First-principles data

Cd$_{3}$Hg$_{3}$S$_{3}$Te$_{2}$Se (P31m) / MS2 (remark: doubtful: it includes the strain energy of another functional's geometry) / formation enthalpy -0.3 eV atom⁻¹
Mg$_{2}$GeSiN$_{4}$ (P2$_{1}$) / r2SCAN+D3(BJ)-ATM (remark: doubtful: it includes the strain energy of another functional's geometry) / formation enthalpy -1.1 eV atom⁻¹
GaInAsSb (P3m1) / GGA-PBE (remark: doubtful: it includes the strain energy of another functional's geometry) / formation enthalpy -0.2 eV atom⁻¹
niobium oxydiiodide (C2), two-dimensional structure, 1 monolayer / PBE+D3(BJ) / formation enthalpy -1.4 eV atom⁻¹
K$_{3}$MgCd$_{2}$F$_{9}$ (P$\bar{3}$m1) / DFT-LDA (remark: doubtful: it includes the strain energy of another functional's geometry) / formation enthalpy -2.9 eV atom⁻¹
CdMg$_{3}$O$_{4}$ (Pm) / MACE-MPA-0 (machine-learned potential) / formation enthalpy -2.3 eV atom⁻¹
La$_{2}$AlGaO$_{6}$ (C2/m) / MACE-MPA-0 (machine-learned potential) / formation enthalpy -3.1 eV atom⁻¹
WMo$_{3}$Se$_{8}$ (Pmm2) / PBE+D3(BJ) / formation enthalpy -0.7 eV atom⁻¹